Simulation summary

PBEsol gives Zr2Ni2In (space group P4/mbm) (r2SCAN structure) an areal ballistic conductance for transport normal to the (001) plane of 0.721 ×10¹⁵ S/m², an areal ballistic conductance for transport normal to the (100) plane of 0.345 ×10¹⁵ S/m², an areal ballistic conductance for transport normal to the (110) plane of 0.323 ×10¹⁵ S/m², an areal ballistic conductance for transport normal to the (101) plane of 0.668 ×10¹⁵ S/m² and an areal ballistic conductance for transport normal to the (111) plane of 0.631 ×10¹⁵ S/m². r2SCAN+rVV10 predicts that the reaction [C4H9S]* + Hf(NMe2)4 → NMe2* + [C4H9S]Hf(NMe2)3 (Hf(NMe2)4 = tetrakis(dimethylamido)hafnium) at a full inhibitor layer of butanethiol (bound by BuSH → C4H9S* + ½ H2; 5.9 per nm²), less one molecule per cell, on clean Mo(110) surface (1.54 nm² cell) (remark: not checked against measurements; from a constrained structure, not a true saddle) has an E_TS − E(separated reactants) of 4.83 eV and an activation energy from the adsorbed state of 5.41 eV. PBEsol gives W-site Cl at the commensurate WSi2(110)/TaN(0001) heterointerface, with tetragonal WSi2 and Ta-terminated TaN of WC type (one solute atom per 0.71 nm², matched at 4:9 surface cells, rotated by 0.2°, TaN strained by 3.1% and 2.3%) (remark: the same calculation in r2SCAN missed its lab check; an idealized interface, with no sites tried inside the TaN; the conductor would break within itself first) a solute-induced change in the work of separation per solute atom in the Rice-Wang model, solute on the WSi2 side after fracture (negative = embrittling) of -3.22 eV. transition-state theory on rev-vdW-DF2//r2SCAN+rVV10 gives the reaction Ru(acac)2(CO)2 → Ru(acac)2(CO)* + CO* (Ru(acac)2(CO)2 = bis(acetylacetonato)dicarbonylruthenium) on clean Ru(0001) surface (1.57 nm² cell, gas at 10 Pa) (remark: this method missed its lab check on sticking probabilities; the adsorbed molecule has a nearly broken bond) a log10 k_fwd (k_fwd in s⁻¹, adsorbed reactant) at 250 °C of 8.7. RPBE//rev-vdW-DF2 predicts that CH3C/NiSi2(111) adlayer system with Si termination (1.15 nm² cell) (remark: not checked against measurements) has an average formation energy per adsorbed species at 0.9 per square nanometre, relative to CH4 and H2 in the gas phase of 3.09 eV. ωB97M-V//ωB97X-D3(BJ) gives the gas-phase dissociation NiCl2(NHMe2) → NiCl(NHMe2) + Cl (remark: not checked against measurements) a bond dissociation energy D_0 of 3.36 eV. optB88-vdW//r2SCAN+rVV10 gives dicarbonyl(methylcyclopentadienyl)(nitrosyl)molybdenum adsorbed on a full inhibitor layer of bis(dimethylamino)dimethylsilane (bound by SiMe2(NMe2)2 → SiC4H12N* + C2H6N*; 1.1 per nm²) on pristine (100) surface of TiN (1.78 nm² cell) (remark: not checked against measurements; it binds more strongly between the inhibitors) a molecular adsorption energy (negative if bound) of -1.37 eV. rev-vdW-DF2 gives SiHCl3* dissociation to SiHCl2* and Cl* on C54-phase TiSi2(131) with mixed Si/Ti termination (indexed with a < b < c) (remark: this method missed its lab check) a forward activation barrier from the adsorbed reactant of 0.18 eV and an apparent activation energy relative to the gas-phase reactant of -0.79 eV. r2SCAN gives interstitial F at the metastable form of the coincidence interface of Si-terminated NiSi2(111) with O-terminated α-quartz SiO2(0001) (most stable interstitial site, one solute atom per 0.88 nm², matched at 7:4 surface cells, rotated by 19.1°, SiO2 strained by 2.4% and 2.4%) (remark: not checked against measurements; an idealized interface, with no sites tried inside the SiO2; the partner has distorted; the clean interface may be only metastable) a ΔE_seg (bulk interstitial reference in NiSi2, negative = segregation favored) of -4.01 eV. r2SCAN predicts that Zr5RuSb3 (space group P63/mcm) (r2SCAN structure) has an average Fermi velocity of 2.61 ×10⁵ m/s. transition-state theory with Eckart tunneling on CCSD(T)//ωB97X-D3(BJ) predicts that the vapor-phase abstraction reaction of SiH2Cl2 with hydrogen atoms producing SiH2Cl and HCl (remark: this method's rates of abstraction were about tenfold off measurements; part of the path wasn't followed, so the barrier may be higher) has a log₁₀[k_∞(100 °C)/(cm³ molec⁻¹ s⁻¹)] of -18.5, a log₁₀[k_∞(200 °C)/(cm³ molec⁻¹ s⁻¹)] of -16.7, a log₁₀[k_∞(300 °C)/(cm³ molec⁻¹ s⁻¹)] of -15.6 and a log₁₀[k_∞(400 °C)/(cm³ molec⁻¹ s⁻¹)] of -14.8. transition-state theory on ωB97M-V//r2SCAN+rVV10 predicts that H2O adsorbed on a full inhibitor layer of ethanol (bound by EtOH + OH* → C2H5O* + H2O; 5.9 per nm²) on a-HfO2 with a surface OH coverage of 6.7 per nm² (1.19 nm² cell) (remark: r2SCAN+rVV10 missed its lab check on layers' densities and losses; one patch of a glass that a learned potential made; the reference surface relaxed to a lower form) has a molecular desorption activation energy from the local Arrhenius slope at 250 °C of 1.03 eV, a log10 of the molecular desorption rate constant in s⁻¹ at 150 °C of 4.3, a log10 of the molecular desorption rate constant in s⁻¹ at 250 °C of 6.7, a log10 of the molecular desorption rate constant in s⁻¹ at 350 °C of 8.2 and a log10 of the molecular desorption rate constant in s⁻¹ at 450 °C of 9.4. r2SCAN+rVV10 gives the reaction OH* + EtOH → OEt* + H2O (EtOH = ethanol) on amorphous WO3 with 4.1 OH/nm² (model of the native oxide on W) (1.46 nm² cell) (remark: one patch of a glass that a learned potential made) a H–O separation at the saddle point for the bond that forms of 1.20 Å, a W–O separation at the saddle point for the bond that forms of 2.09 Å, a d_TS(O–H) of the bond cleaved in the reaction of 1.18 Å, a d_TS(W–O) of the bond cleaved in the reaction of 2.09 Å, a lower bound on the imaginary frequency of the transition state of 808 1/cm and a ZPE contribution to the energy of the transition state measured from the separated reactants of -0.02 eV. r2SCAN+rVV10 gives a surface O atom (bonded to H and Al, and to Si of the adsorbate; 0.2 Å below the adsorbate-free surface's top heavy atom) beside intact adsorbed SiH2Cl2 on amorphous Al2O3 surface at a coverage of 7.2 OH per nm² (coverage 0.90 per nm²) (remark: one small patch, and a learned potential made the glass; the surface is metastable, as it has a lower form; a bond of the surface opens) a bond length d(O-H) of 0.96 Å, a bond length d(O-Al) of 1.84 Å and an O–Si bond length to the adsorbate of 1.87 Å. DLPNO-CCSD(T)/CBS//B3LYP-D4 plus ωB97M-V/SMD solvation predicts that the reaction between HF and Y(OH)2(OYF(OH)(H2O))(H2O) in water yielding YF2(OH)(H2O) and Y(OH)3(H2O) (undissociated molecules at 1 mol/L in pure water, no explicit solvent) (remark: checked against only a few measurements; the continuum hydrates HF too weakly) has a Gibbs free energy change for the reaction at 25 °C of -30.9 kJ/mol. HSE06 on r2SCAN+rVV10 geometries predicts that t-ZrO2:Sc (P42/nmc) with 6.25% Sc on the cation sublattice and 1.56% charge-compensating V_O on the O sublattice (clamped to the polar phase's (111) plane at -1% biaxial strain, in its own lowest orientation, one quasi-random Zr30Sc2O63 cell) (remark: not checked against measurements) has a highest occupied level relative to that of the polar Pca2_1 film, aligned at the anions of -0.12 eV and a ΔE_CBM vs polar Pca21 film (anion alignment) of 0.56 eV.